Simulation summary

Mo₂N [P-31m], on the lattice of Ta2N
functional: DFT-PBEsol
lowest Γ-point phonon frequency excluding acoustic modes (imaginary reported as negative): 125.7 cm^-1

Al₃Ga₂InSe₃S₃ [P31m]
functional: TASK
direction-averaged hole mass mh (harmonic mean): 0.725 m₀

SrAgNiZn [R3m]
functional: MACE-MPA-0 (machine-learned potential)
lowest Γ-point phonon frequency excluding acoustic modes (imaginary reported as negative): 49.93 cm^-1

LaInTe₂ [R3m]
functional: DFT-r2SCAN
heat of formation: -1.2 eV atom⁻¹

PdMg₂Si₂ [P4/mbm]
functional: r2SCAN+SOC
atomic volume: 17 Å3/atom

Be₃MgO₄ [P6₃mc]
functional: BLYP
remark: doubtful: it includes the strain energy of another functional's geometry
formation energy referenced to the P63mc phases of BeO and MgO: 74.96 meV/atom

Al₂Te₅ [Cmc2₁], +2% biaxial strain in the (001) plane
functional: HSE06+D3
lowest Γ-point phonon frequency excluding acoustic modes (imaginary reported as negative): -29.81 cm^-1

Cs2NaLuBr6 [Fm-3m], on the lattice of Cs2NaLuCl6
functional: RS-DDH
calculated smallest direct gap: 6.693 eV

VTe2 [P63mc]
functional: r2SCAN+D3(BJ)
lowest Γ-point phonon frequency excluding acoustic modes (imaginary reported as negative): -87.99 cm^-1

chalcopyrite CuBSe₂
functional: DFT-r2SCAN
remark: without LO-TO splitting
maximum zone-center phonon frequency (no LO-TO splitting): 580 cm^-1

ordered Ta₀.₅Nb₀.₅SiC₂ [P3m1]
functional: PET-OMAD-S (machine-learned potential)
elastic constant C44: 38.47 GPa
Poisson's ratio from the Hill-averaged bulk and shear moduli: 0.341
speed of sound (longitudinal, polycrystalline): 6.798 km/s
polycrystalline transverse sound velocity: 3.342 km/s
Debye temperature (elastic): 485.2 K

HgPtHf [P2₁/m]
functional: DFT-PBEsol
density of states within about 0.4 eV of the Fermi energy: 0.437 states/eV per atom
highest Γ-point phonon frequency of the simulation cell: 154.9 cm^-1

CaMg2As2 [P-3m1]
functional: DFT-HSE06
calculated bandgap energy: 1.9 eV

La4S2TeSeH4 [C2/m]
functional: DFT-HSE06
heat of formation: -1.7 eV atom⁻¹

AlNi₂Y [P4/mmm], on the lattice of ScNi2Al
functional: HSEsol+SOC
density of states within about 0.2 eV of the Fermi energy: 0.391 states/eV per atom
Fermi-surface average of vF: 6.553 10⁵ m/s

Ni₂Co₂Ru [R-3m], +0.8% biaxial strain in the (0001) plane
functional: PBEsol+DMFT
calculated bandgap energy: 0.0 eV

Mg₂Ge₃ [Pnnm]
functional: PET-OMat-S (machine-learned potential)
remark: without LO-TO splitting
maximum zone-center phonon frequency (no LO-TO splitting): 255 cm^-1

Sn₂Co [I4/mcm]
functional: MS2
density of states within about 0.2 eV of the Fermi energy: 0.428 states/eV per atom

Zn₂ScGe [P4/mmm]
functional: DFT-HSE06
lowest Γ-point phonon frequency excluding acoustic modes (imaginary reported as negative): 107.1 cm^-1

Zn₄Cd₃Se₇ [R3m], +2% biaxial strain in the (0001) plane
functional: DFT-HSE06
atomic volume: 26 Å3/atom

HfMoZn4 [F-43m]
functional: DFT-PBEsol
bulk elastic modulus: 156 GPa

SnMgPd [F-43m]
functional: DFT (LDA)
lowest Γ-point phonon frequency excluding acoustic modes (imaginary reported as negative): 159.9 cm^-1

C₂BiO₃ [C2/m], -2.4% biaxial strain in the (100) plane
functional: HSE06+D3
calculated smallest direct gap: 3.817 eV
E_strain: 8.553 meV/atom
average of the two in-plane principal stresses (tension taken as positive): -3.805 GPa

CaAl2S4 [P-42m]
functional: DFT-HSE06
remark: without LO-TO splitting
maximum zone-center phonon frequency (no LO-TO splitting): 500 cm^-1